Relaxed structures from a DFT study of interstitial H in amorphous In-Si-Zn oxide (In:Si:Zn = 3:1:2)

They can include metastable forms and reference structures, such as a clean host or a free molecule. Learned potentials proposed many of the starting structures, and made any amorphous part.

A periodic cell (HIn30O85Si10Zn20, charge +1), relaxed in r2SCAN:
146
Lattice="12.2316 0 0 0 12.2316 0 0 0 12.2316" pbc="T T T"
In 4.203 10.956 0.112
O 5.556 3.55 0.178
Zn 11.001 1.326 0.257
Zn 3.78 4.606 0.335
O 4.4 6.52 0.308
Zn 8.719 6.785 0.316
O 11.669 11.612 0.255
O 10.584 3.289 0.36
Si 11.626 4.49 0.362
O 7.892 5.032 0.46
Zn 7.906 0.487 0.59
O 1.167 7.179 0.674
O 10.929 9.06 0.665
O 2.985 2.831 0.77
O 10.918 5.844 0.916
O 0.801 1.492 0.963
In 4.879 1.751 1.037
O 0.734 4.15 1.228
O 6.113 0.04 1.321
O 4.246 9.091 1.269
Zn 0.985 11.193 1.413
O 9.421 1.191 1.534
Si 1.57 2.804 1.584
H 5.711 9.238 1.567
Zn 9.174 3.16 1.766
In 6.38 4.766 1.849
O 6.686 9.426 1.795
O 3.034 11.751 1.955
Si 1.051 7.776 2.176
O 1.425 9.356 2.165
O 9.084 7.444 2.256
O 4.255 4.837 2.422
In 4.294 6.98 2.378
O 7.455 3.259 2.704
O 8.836 10.683 2.738
In 10.344 9.212 2.802
O 11.58 10.991 2.91
O 2.169 6.942 3.007
O 11.876 7.579 2.984
In 3.351 9.854 2.999
Zn 7.449 8.043 3.087
O 4.717 1.984 3.226
O 1.897 2.785 3.168
In 10.363 6.063 3.185
In 6.827 11.114 3.151
In 9.924 0.106 3.299
O 10.289 3.994 3.278
O 6.376 6.396 3.252
In 3.499 0.443 3.868
O 11.139 1.624 3.998
In 3.526 3.851 4.146
O 4.174 8.183 4.102
O 4.896 11.017 4.076
O 7.793 0.538 4.206
In 6.598 2.291 4.283
Zn 0.543 10.787 4.307
O 1.609 0.177 4.599
Si 10.608 3.046 4.591
O 7.118 9.252 4.593
Zn 0.829 1.96 4.66
O 2.184 9.708 4.84
O 9.983 8.943 4.851
In 2.108 7.576 5.018
O 5.415 3.913 5.147
Zn 6.378 5.648 5.051
O 9.826 6.043 5.229
O 3.216 5.671 5.337
O 11.931 3.533 5.426
O 9.251 2.822 5.502
In 5.306 9.248 5.509
Zn 8.562 9.968 5.738
O 9.991 11.756 5.734
O 2.489 2.742 5.759
O 3.807 0.457 6.101
O 0.514 7.215 6.23
O 0.15 10.558 6.201
In 8.409 0.784 6.333
O 5.421 6.997 6.284
In 10.688 7.65 6.278
O 6.497 1.732 6.387
Zn 9.082 4.639 6.355
Si 3.992 6.213 6.647
In 2.276 10.849 6.635
Si 2.941 1.645 6.844
O 7.213 4.992 6.843
Si 10.98 11.013 6.817
O 7.223 11.088 6.812
Zn 5.534 12.159 6.825
O 4.32 10.168 7.066
In 5.669 3.456 7.325
Zn 0.059 4.045 7.262
O 3.025 7.374 7.259
O 1.652 0.717 7.394
O 10.123 9.755 7.386
O 10.413 4.408 7.82
O 4.368 5.132 7.79
O 3.816 2.281 8.029
O 11.369 12.028 8.045
In 6.712 6.681 8.103
O 8.655 7.266 8.148
O 12.03 2.315 8.277
In 1.051 7.357 8.302
O 8.8 1.241 8.351
O 11.183 7.389 8.38
O 1.913 9.634 8.381
Si 0.35 0.826 8.46
Zn 3.829 8.813 8.489
O 1.102 5.05 8.693
O 5.632 0.125 8.819
O 5.856 8.485 8.772
In 6.42 10.451 8.988
In 10.103 2.725 9.187
In 9.864 5.847 9.207
Zn 7.085 1.401 9.294
In 9.696 8.803 9.257
O 5.996 3.003 9.408
Zn 4.086 5.671 9.647
O 8.371 10.352 9.581
Zn 4.53 1.548 9.706
O 1.006 0.125 9.766
O 8.845 4.193 9.981
O 6.032 5.874 9.983
O 3.701 7.64 10.083
In 9.328 12.09 10.078
Si 1.329 4.388 10.196
In 1.026 10.207 10.182
O 1.574 2.826 10.353
O 0.937 8.014 10.375
O 10.734 1.261 10.527
O 11.069 10.088 10.471
O 9.878 7.202 10.813
In 7.003 4.194 10.928
O 2.641 5.165 10.863
O 7.795 1.02 11.014
O 12.184 4.89 11.054
In 5.566 7.815 11.075
O 5.692 10.096 11.123
O 4.044 0.82 11.444
In 1.911 1.045 11.421
Zn 2.558 7.22 11.569
O 7.467 7.979 11.726
In 11.681 7.393 11.751
O 2.124 11.001 11.772
Si 10.677 10.426 12.065
O 9.123 10.931 12.096
Zn 7.492 9.822 12.183

A periodic cell (HIn30O85Si10Zn20, charge +1), relaxed in r2SCAN:
146
Lattice="12.2316 0 0 0 12.2316 0 0 0 12.2316" pbc="T T T"
In 4.175 10.919 0.106
O 5.561 3.502 0.157
Zn 10.982 1.342 0.25
O 10.595 3.299 0.339
Zn 8.718 6.75 0.31
O 11.65 11.623 0.255
Si 11.642 4.491 0.368
Zn 3.795 4.593 0.357
O 7.971 4.955 0.46
O 4.894 6.334 0.457
Zn 7.893 0.512 0.573
O 1.171 7.197 0.664
O 10.904 9.071 0.658
O 2.984 2.806 0.772
O 10.93 5.844 0.924
O 0.797 1.482 0.964
In 4.885 1.729 1.046
O 0.743 4.143 1.242
O 6.126 0.023 1.321
O 4.194 8.994 1.252
Zn 0.966 11.198 1.41
O 9.393 1.241 1.519
Si 1.571 2.79 1.593
H 5.685 9.193 1.569
Zn 9.101 3.237 1.698
In 6.333 4.842 1.764
O 6.648 9.398 1.806
O 3.053 11.721 1.941
Si 1.048 7.788 2.174
O 1.41 9.369 2.167
O 9.073 7.435 2.255
O 4.179 4.82 2.449
In 4.306 6.96 2.406
O 7.392 3.324 2.685
O 8.818 10.687 2.699
In 10.325 9.216 2.796
O 11.561 10.995 2.909
O 2.166 6.953 2.999
O 11.867 7.583 2.965
In 3.348 9.829 2.995
Zn 7.44 8.022 3.102
In 6.817 11.11 3.15
O 4.71 1.961 3.229
O 1.89 2.756 3.175
In 10.357 6.061 3.186
In 9.901 0.123 3.26
O 10.27 3.994 3.254
O 6.365 6.383 3.28
In 3.494 0.424 3.865
O 11.127 1.621 3.983
O 4.167 8.173 4.125
O 4.886 10.995 4.071
O 7.789 0.548 4.185
In 3.499 3.84 4.168
In 6.594 2.313 4.262
Zn 0.526 10.782 4.31
O 1.601 0.166 4.583
Si 10.596 3.048 4.566
O 7.117 9.249 4.592
Zn 0.809 1.941 4.656
O 9.974 8.953 4.844
O 2.173 9.7 4.838
In 2.117 7.569 5.017
Zn 6.364 5.627 5.059
O 5.382 3.903 5.17
O 9.828 6.046 5.228
O 11.92 3.53 5.409
O 3.189 5.669 5.384
O 9.24 2.826 5.482
In 5.311 9.242 5.522
Zn 8.556 9.972 5.745
O 9.992 11.757 5.736
O 2.465 2.729 5.773
O 3.8 0.44 6.097
O 0.513 7.218 6.214
O 0.148 10.551 6.21
In 8.403 0.786 6.309
Zn 9.08 4.636 6.343
O 5.402 6.987 6.306
In 10.683 7.659 6.265
O 6.491 1.726 6.371
In 2.279 10.826 6.64
Si 3.979 6.205 6.689
Si 2.935 1.626 6.844
O 7.211 4.983 6.839
Si 10.976 11.014 6.82
O 7.213 11.082 6.798
Zn 5.534 12.154 6.822
O 4.315 10.149 7.08
In 5.66 3.443 7.323
Zn 0.072 4.039 7.252
O 3.021 7.359 7.331
O 1.65 0.693 7.392
O 10.118 9.755 7.387
O 10.428 4.405 7.802
O 4.371 5.126 7.831
O 3.813 2.259 8.029
In 6.703 6.668 8.109
O 8.64 7.271 8.141
O 11.373 12.026 8.051
O 8.803 1.241 8.329
O 12.051 2.321 8.277
In 1.028 7.347 8.282
O 11.168 7.389 8.357
O 1.926 9.627 8.406
Si 0.354 0.826 8.458
Zn 3.834 8.797 8.538
O 1.127 5.066 8.714
O 5.629 0.107 8.82
O 5.837 8.467 8.797
In 6.401 10.432 9.012
In 10.108 2.721 9.167
In 9.855 5.841 9.179
Zn 7.083 1.388 9.263
In 9.674 8.799 9.259
O 5.99 2.986 9.398
O 8.363 10.365 9.562
Zn 4.532 1.536 9.712
Zn 4.128 5.665 9.697
O 1.008 0.146 9.775
O 8.841 4.182 9.944
O 6.071 5.856 9.998
In 9.316 12.1 10.066
Si 1.358 4.413 10.22
O 3.752 7.638 10.203
In 0.992 10.235 10.17
O 1.621 2.854 10.365
O 0.88 8.026 10.355
O 10.733 1.261 10.514
O 11.049 10.098 10.466
O 9.883 7.178 10.789
In 7.021 4.141 10.926
O 2.662 5.207 10.921
O 7.797 1.063 10.998
O 12.215 4.911 11.072
In 5.63 7.766 11.163
O 5.695 10.076 11.157
O 4.043 0.793 11.444
In 1.922 1.06 11.429
Zn 2.417 7.31 11.467
O 7.556 8.015 11.708
In 11.646 7.394 11.77
O 2.101 10.982 11.772
Si 10.657 10.44 12.06
O 9.108 10.957 12.084
Zn 7.489 9.841 12.225

A periodic cell (HIn30O85Si10Zn20, charge +1), relaxed in HSE06:
146
Lattice="12.2316 0 0 0 12.2316 0 0 0 12.2316" pbc="T T T"
In 4.161 10.923 0.1
O 5.569 3.527 0.187
Zn 10.999 1.327 0.253
Zn 3.798 4.599 0.339
O 4.392 6.521 0.313
Zn 8.705 6.8 0.316
O 11.657 11.606 0.262
O 10.587 3.292 0.39
Si 11.63 4.488 0.362
O 7.832 5.075 0.432
Zn 7.916 0.503 0.586
O 1.161 7.212 0.676
O 10.922 9.06 0.673
O 3.002 2.828 0.773
O 0.82 1.498 0.941
O 10.934 5.843 0.914
In 4.873 1.731 1.03
O 0.748 4.151 1.207
O 4.242 9.086 1.282
O 6.147 0.078 1.351
Zn 0.98 11.176 1.399
O 9.432 1.182 1.548
Si 1.582 2.809 1.569
H 5.709 9.252 1.581
Zn 9.206 3.133 1.829
O 6.677 9.44 1.806
In 6.384 4.759 1.853
O 3.061 11.729 1.938
Si 1.045 7.787 2.182
O 1.419 9.364 2.187
O 9.09 7.439 2.273
O 4.269 4.839 2.43
In 4.29 6.974 2.374
O 7.472 3.291 2.737
In 10.338 9.214 2.811
O 8.829 10.68 2.775
O 11.563 10.982 2.925
O 2.165 6.956 3.007
O 11.872 7.58 2.984
In 3.35 9.846 3
Zn 7.443 8.046 3.089
O 4.716 1.968 3.224
O 1.895 2.819 3.15
In 10.37 6.07 3.2
O 6.364 6.399 3.241
In 6.826 11.127 3.15
In 9.927 0.098 3.304
O 10.305 4.007 3.308
In 3.513 0.424 3.857
O 11.117 1.623 4.009
In 3.531 3.843 4.138
O 4.166 8.174 4.098
O 4.899 11.007 4.063
O 7.786 0.546 4.215
In 6.591 2.286 4.276
Zn 0.557 10.807 4.308
O 1.617 0.2 4.526
Zn 0.833 1.972 4.628
Si 10.608 3.045 4.614
O 7.105 9.247 4.604
O 2.196 9.709 4.848
O 9.984 8.935 4.853
Zn 6.342 5.648 5.047
In 2.121 7.577 5.016
O 5.409 3.902 5.141
O 9.862 6.045 5.242
O 3.209 5.667 5.335
O 11.936 3.515 5.444
O 9.255 2.83 5.519
In 5.294 9.243 5.491
O 2.519 2.709 5.732
Zn 8.562 9.976 5.724
O 9.978 11.745 5.755
O 3.782 0.399 6.104
O 0.533 7.259 6.233
O 0.162 10.595 6.199
In 8.397 0.778 6.337
O 5.398 6.986 6.297
In 10.715 7.657 6.265
O 6.49 1.735 6.38
Zn 9.077 4.65 6.363
In 2.284 10.82 6.649
Si 3.976 6.196 6.653
Si 2.939 1.614 6.825
O 7.197 4.998 6.843
Si 10.985 11.011 6.821
O 7.228 11.098 6.814
Zn 5.533 12.158 6.834
O 4.317 10.133 7.051
In 5.665 3.451 7.318
Zn 0.035 4.024 7.288
O 3.009 7.341 7.284
O 1.637 0.713 7.38
O 10.162 9.734 7.388
O 10.394 4.396 7.848
O 4.35 5.104 7.782
O 3.825 2.243 8.003
O 11.365 12.023 8.049
In 6.699 6.683 8.101
O 8.632 7.252 8.195
O 8.796 1.238 8.346
O 12.018 2.303 8.301
In 1.032 7.334 8.307
O 11.167 7.357 8.36
O 1.916 9.635 8.39
Si 0.347 0.818 8.455
Zn 3.83 8.794 8.486
O 1.097 5.044 8.702
O 5.641 0.1 8.824
O 5.859 8.49 8.775
In 6.437 10.441 8.996
In 10.083 2.713 9.192
In 9.839 5.837 9.22
In 9.708 8.788 9.249
Zn 7.085 1.401 9.29
O 5.992 2.996 9.399
Zn 4.07 5.678 9.632
O 8.39 10.342 9.556
Zn 4.532 1.525 9.695
O 1.004 0.119 9.758
O 8.831 4.178 9.994
O 6.018 5.875 9.969
O 3.709 7.641 10.095
In 9.318 12.078 10.077
Si 1.329 4.38 10.2
In 1.015 10.195 10.171
O 1.599 2.823 10.348
O 0.92 8.003 10.364
O 10.703 1.255 10.531
O 11.076 10.07 10.481
O 9.892 7.2 10.81
In 6.982 4.209 10.918
O 2.636 5.161 10.863
O 7.782 0.97 10.999
O 12.18 4.864 11.051
In 5.565 7.805 11.072
O 5.667 10.093 11.128
O 4.026 0.801 11.445
In 1.907 1.041 11.405
Zn 2.554 7.201 11.569
O 7.45 7.991 11.726
In 11.676 7.4 11.761
O 2.105 10.985 11.756
Si 10.671 10.419 12.067
O 9.12 10.916 12.089
Zn 7.468 9.827 12.19

A periodic cell (HIn30O85Si10Zn20, charge -1), relaxed in r2SCAN:
146
Lattice="12.2316 0 0 0 12.2316 0 0 0 12.2316" pbc="T T T"
Zn 7.275 9.95 0.132
O 5.569 3.366 0.217
Zn 10.988 1.441 0.27
Zn 3.818 4.455 0.32
O 3.889 9.023 0.254
O 10.618 3.414 0.382
Zn 8.598 6.83 0.387
O 11.428 11.68 0.358
Si 11.696 4.572 0.516
O 7.941 4.986 0.476
Zn 8.028 0.659 0.587
O 4.843 6.252 0.568
O 2.934 2.677 0.746
O 10.839 9.11 0.727
O 1.197 7.383 0.795
O 0.716 1.46 1.027
In 4.797 1.479 1.052
O 11.015 5.911 1.139
O 0.792 4.125 1.347
Zn 0.758 11.061 1.37
O 6.441 0.301 1.538
O 9.515 1.324 1.627
Si 1.563 2.722 1.635
O 3.554 11.921 1.691
Zn 9.171 3.282 1.826
In 6.319 4.754 1.782
O 6.39 9.612 1.852
In 4.256 9.953 2.12
O 8.963 7.487 2.336
Si 1.11 7.922 2.319
O 1.615 9.483 2.354
O 4.107 4.618 2.471
In 4.177 6.664 2.54
O 8.899 10.745 2.733
O 7.509 3.459 2.858
In 10.279 9.225 2.905
Zn 7.153 8.113 3.017
O 11.645 10.947 2.976
O 2.092 6.92 3.147
O 11.904 7.744 3.111
O 1.918 2.605 3.198
In 6.934 11.2 3.205
In 10.045 0.137 3.327
O 4.725 1.971 3.289
O 10.36 4.048 3.328
In 10.292 6.141 3.276
O 6.322 6.306 3.287
O 4.414 8.401 3.462
In 3.558 0.327 3.788
O 4.955 11.045 4.011
O 11.238 1.666 4.089
Zn 0.909 10.476 4.104
O 7.917 0.612 4.245
In 3.514 3.702 4.23
In 6.606 2.293 4.27
Si 10.714 3.122 4.647
O 6.944 9.252 4.631
O 1.725 12.197 4.582
Zn 0.877 1.776 4.679
O 9.845 8.891 4.932
Zn 6.387 5.651 5.083
O 2.512 9.36 5.088
O 5.383 3.917 5.211
In 1.839 7.412 5.168
O 9.772 6.048 5.305
In 4.935 9.266 5.299
O 12.016 3.663 5.444
O 3.17 5.683 5.388
O 9.379 2.853 5.579
Zn 8.407 9.922 5.724
O 10.045 11.707 5.696
O 2.386 2.705 5.78
O 3.996 0.625 5.976
O 0.169 10.377 5.957
O 5.315 7.072 6.213
In 8.516 0.805 6.333
O 6.621 1.8 6.401
Zn 9.088 4.621 6.433
O 0.329 6.974 6.406
In 10.545 7.637 6.438
Si 3.955 6.259 6.693
In 2.211 10.7 6.656
Si 11.064 10.89 6.682
Si 3.018 1.622 6.79
O 7.306 11.16 6.804
Zn 5.609 12.172 6.766
O 7.212 5.064 6.863
O 4.298 10.227 7.077
O 1.778 0.612 7.312
In 5.699 3.483 7.32
Zn 0.099 4.141 7.281
O 2.958 7.355 7.373
O 10.28 9.668 7.412
O 4.433 5.197 7.824
O 10.461 4.454 7.901
O 11.557 11.91 7.886
O 3.795 2.337 7.999
O 12.087 2.263 8.115
In 6.656 6.72 8.148
O 8.639 7.279 8.198
Si 0.434 0.793 8.317
O 8.899 1.259 8.349
O 1.613 9.527 8.333
In 1.004 7.368 8.437
O 11.144 7.372 8.575
Zn 3.809 8.883 8.605
O 5.711 0.175 8.757
O 1.089 5.108 8.831
O 5.812 8.496 8.801
In 6.463 10.455 8.922
Zn 7.149 1.428 9.248
In 10.203 2.729 9.184
In 9.808 5.849 9.329
In 9.687 8.819 9.332
O 6.013 3.01 9.381
O 8.446 10.437 9.407
Zn 4.563 1.569 9.616
O 1.055 0.194 9.683
Zn 4.108 5.659 9.719
H 3.466 10.368 9.677
O 8.844 4.14 9.983
O 6.073 5.867 10.059
In 0.859 10.317 10.117
In 9.323 12.132 10.108
O 3.68 7.538 10.155
Si 1.319 4.459 10.336
O 10.788 1.271 10.532
O 1.216 2.884 10.491
O 0.866 8.159 10.508
O 10.962 10.169 10.536
O 2.759 4.981 10.928
O 7.888 1.222 11.007
In 7.01 4.11 10.969
O 9.833 7.203 10.953
O 5.905 10.338 11.009
O 3.93 0.828 11.254
O 0.045 5.126 11.258
In 5.496 7.778 11.284
In 1.804 1.121 11.436
In 3.942 10.894 11.377
Zn 2.502 7.882 11.654
O 7.406 8.087 11.842
O 1.798 11.12 11.847
In 11.658 7.416 11.886
Si 10.511 10.463 12.13
O 8.965 10.965 12.08

A periodic cell (HIn30O85Si10Zn20, charge -1), relaxed in HSE06:
146
Lattice="12.2316 0 0 0 12.2316 0 0 0 12.2316" pbc="T T T"
Zn 7.255 9.954 0.103
O 5.575 3.367 0.217
O 3.921 9.038 0.228
Zn 10.999 1.438 0.269
Zn 3.819 4.456 0.318
O 11.442 11.668 0.348
O 10.604 3.411 0.422
O 7.851 5.068 0.428
Zn 8.584 6.869 0.375
Si 11.681 4.571 0.508
Zn 8.049 0.645 0.576
O 4.793 6.257 0.587
O 10.845 9.11 0.731
O 2.954 2.684 0.752
O 1.193 7.389 0.797
O 0.732 1.482 1.002
In 4.809 1.479 1.038
O 11.014 5.91 1.133
O 0.798 4.141 1.303
Zn 0.749 11.024 1.364
O 6.468 0.35 1.559
O 9.54 1.284 1.642
Si 1.571 2.746 1.61
O 3.63 11.897 1.661
In 6.324 4.749 1.787
Zn 9.217 3.213 1.914
O 6.425 9.624 1.86
In 4.318 9.942 2.091
O 8.977 7.487 2.344
Si 1.1 7.919 2.32
O 1.59 9.476 2.357
O 4.143 4.62 2.491
In 4.177 6.655 2.568
O 8.9 10.74 2.799
O 7.514 3.455 2.851
In 10.283 9.224 2.911
Zn 7.171 8.114 3.039
O 11.629 10.934 2.982
O 2.09 6.928 3.148
O 11.896 7.728 3.107
O 1.899 2.68 3.176
In 6.944 11.231 3.188
O 4.723 1.957 3.295
In 10.3 6.143 3.279
O 6.319 6.307 3.286
In 10.059 0.124 3.352
O 10.37 4.057 3.363
O 4.4 8.41 3.452
In 3.587 0.295 3.763
O 4.988 11.037 3.997
O 11.216 1.672 4.118
Zn 0.914 10.498 4.109
In 3.525 3.681 4.218
O 7.915 0.628 4.255
In 6.604 2.295 4.259
O 1.723 0.007 4.439
Zn 0.882 1.783 4.618
Si 10.713 3.128 4.684
O 6.934 9.221 4.657
O 9.858 8.898 4.935
Zn 6.356 5.658 5.093
O 2.499 9.367 5.098
O 5.384 3.912 5.205
In 1.858 7.417 5.16
O 9.795 6.062 5.31
In 4.935 9.276 5.284
O 3.174 5.698 5.377
O 12.014 3.666 5.472
O 9.374 2.872 5.601
O 2.411 2.664 5.742
Zn 8.405 9.932 5.702
O 10.037 11.712 5.719
O 3.962 0.539 5.975
O 0.191 10.454 5.97
O 5.304 7.062 6.245
In 8.501 0.805 6.339
O 6.608 1.806 6.385
Zn 9.084 4.646 6.445
O 0.35 7.042 6.402
In 10.574 7.649 6.42
Si 3.941 6.247 6.699
In 2.219 10.651 6.702
Si 11.068 10.905 6.695
Si 3.008 1.577 6.761
O 7.313 11.17 6.799
Zn 5.616 12.18 6.769
O 7.195 5.075 6.878
O 4.288 10.179 7.072
O 1.749 0.59 7.283
In 5.693 3.481 7.312
Zn 0.079 4.115 7.316
O 2.951 7.333 7.394
O 10.323 9.655 7.412
O 4.391 5.157 7.807
O 10.441 4.446 7.934
O 11.53 11.917 7.913
O 3.793 2.292 7.96
O 12.076 2.254 8.137
In 6.65 6.739 8.155
O 8.623 7.271 8.243
Si 0.426 0.787 8.317
O 8.891 1.263 8.346
In 0.989 7.371 8.442
O 1.596 9.515 8.359
O 11.133 7.349 8.559
Zn 3.846 8.856 8.612
O 5.723 0.171 8.746
O 1.082 5.111 8.838
O 5.838 8.519 8.825
In 6.488 10.47 8.957
In 10.176 2.724 9.194
Zn 7.149 1.433 9.262
In 9.795 5.849 9.345
In 9.706 8.813 9.317
O 6.007 3.009 9.369
O 8.477 10.434 9.393
Zn 4.556 1.552 9.59
O 1.066 0.187 9.672
Zn 4.059 5.652 9.684
H 3.46 10.379 9.678
O 8.834 4.142 10.005
O 6.031 5.862 10.034
In 0.86 10.316 10.13
In 9.337 12.125 10.099
O 3.685 7.532 10.162
Si 1.305 4.455 10.338
O 10.777 1.274 10.532
O 1.227 2.883 10.488
O 0.857 8.154 10.515
O 10.972 10.156 10.539
O 2.74 4.981 10.929
O 7.912 1.187 10.996
In 6.983 4.139 10.953
O 9.844 7.217 10.95
O 5.928 10.489 11.017
O 3.914 0.841 11.242
O 0.012 5.106 11.24
In 5.473 7.698 11.308
In 1.805 1.12 11.422
In 3.948 10.91 11.368
Zn 2.502 7.9 11.659
O 7.363 8.1 11.812
O 1.805 11.12 11.838
In 11.659 7.417 11.895
Si 10.519 10.456 12.126
O 8.978 10.952 12.084

A periodic cell (HIn30O85Si10Zn20, charge -1), relaxed in r2SCAN:
146
Lattice="12.2316 0 0 0 12.2316 0 0 0 12.2316" pbc="T T T"
O 5.396 3.679 0.126
O 9.042 10.779 0.077
Zn 7.825 0.702 0.171
Zn 10.939 1.332 0.161
In 4.179 10.997 0.223
O 11.59 11.637 0.2
O 10.607 3.292 0.303
Zn 8.788 6.78 0.325
Si 11.637 4.494 0.361
Zn 3.665 4.686 0.404
O 8.015 5.003 0.474
O 5.016 6.405 0.53
Zn 7.427 9.733 0.475
O 1.252 7.245 0.747
O 11.019 9.065 0.668
O 2.95 2.744 0.792
O 0.768 1.455 1.028
In 4.947 1.878 1.047
O 10.944 5.838 0.955
O 3.775 8.891 1.087
O 6.118 0.137 1.219
O 0.748 4.133 1.199
O 9.312 1.21 1.359
Zn 0.907 11.241 1.399
Zn 8.984 3.257 1.541
Si 1.545 2.782 1.624
In 6.301 4.948 1.701
O 3.123 11.722 1.958
O 6.489 9.476 2.131
O 9.086 7.487 2.288
Si 1.066 7.835 2.252
O 1.329 9.444 2.282
O 4.059 4.913 2.431
In 4.355 7.061 2.425
O 7.267 3.319 2.537
In 10.396 9.204 2.804
O 11.509 11.064 2.844
O 11.878 7.541 2.981
In 3.393 9.836 2.994
In 6.76 11.358 3.045
In 9.852 0.173 3.088
O 2.21 7.062 3.1
Zn 7.399 8.059 3.142
O 4.699 2.034 3.245
O 1.844 2.891 3.2
O 10.194 3.988 3.219
In 10.347 6.059 3.19
O 8.772 10.606 3.226
O 6.338 6.369 3.28
In 3.517 0.468 3.867
O 7.829 0.764 4.001
O 11.014 1.608 4.013
O 4.911 11.048 4.055
In 3.489 3.928 4.187
O 4.266 8.257 4.171
Zn 0.543 10.864 4.238
O 1.563 0.292 4.343
In 6.593 2.484 4.264
Zn 0.765 2.002 4.632
Si 10.511 3.063 4.55
O 2.199 9.786 4.821
O 10.297 8.998 4.87
Zn 6.361 5.826 5.138
In 2.249 7.67 5.102
O 7.335 8.46 5.05
O 5.376 4.023 5.184
O 9.96 6.045 5.257
Zn 8.625 9.949 5.272
O 11.862 3.518 5.395
O 9.151 2.899 5.463
O 3.165 5.718 5.508
In 5.568 9.348 5.513
O 2.481 2.734 5.781
O 9.915 11.611 5.903
O 7.062 11.095 6.046
O 3.725 0.381 6.104
In 8.315 0.719 6.139
O 0.265 10.852 6.147
O 6.436 1.738 6.32
O 0.654 7.377 6.326
In 10.809 7.643 6.32
Zn 9.058 4.716 6.36
O 5.355 6.968 6.482
In 2.352 10.792 6.671
Si 3.958 6.171 6.85
Si 11.065 10.951 6.839
Zn 5.498 12.018 6.799
Si 2.932 1.623 6.85
O 7.208 5.039 6.879
O 4.339 10.065 7.021
In 5.693 3.472 7.335
Zn 0.059 4.048 7.259
O 1.645 0.721 7.427
O 10.654 9.548 7.505
O 3.068 7.333 7.568
O 10.416 4.383 7.776
O 4.316 5.036 7.942
O 3.835 2.225 8.027
O 11.376 11.989 8.121
O 8.786 1.172 8.168
O 12 2.304 8.247
In 6.747 6.775 8.171
O 8.735 7.155 8.191
In 1.111 7.4 8.422
Si 0.357 0.84 8.466
O 11.277 7.198 8.461
O 1.986 9.717 8.477
Zn 3.975 8.853 8.604
O 1.14 5.039 8.732
O 5.598 12.203 8.732
In 10.023 2.675 9.034
O 5.948 8.589 9.003
O 8.488 10.261 8.995
Zn 7.123 1.279 9.183
In 9.937 5.755 9.275
In 9.763 8.68 9.255
O 6.086 2.872 9.368
In 6.55 10.559 9.625
Zn 4.587 1.452 9.657
In 9.524 11.881 9.7
O 0.951 0.224 9.839
Zn 4.118 5.744 9.8
O 8.855 4.135 9.943
O 6.101 5.846 10.021
Si 1.362 4.425 10.248
In 0.951 10.337 10.193
O 3.768 7.703 10.327
O 1.461 2.847 10.42
O 10.475 1.26 10.484
O 0.961 8.201 10.475
O 10.941 10.155 10.47
O 7.601 0.055 10.591
O 2.689 5.124 10.941
O 9.971 7.162 10.854
In 7.04 4.061 10.968
O 12.212 4.992 11.084
In 5.708 7.752 11.214
O 4.086 0.82 11.421
O 5.68 10.023 11.449
In 1.974 1.122 11.482
In 11.774 7.36 11.8
O 7.631 8.085 11.765
O 2.082 11.056 11.816
H 7.561 2.357 11.865
Zn 2.654 8.021 11.851
Si 10.59 10.415 12.103
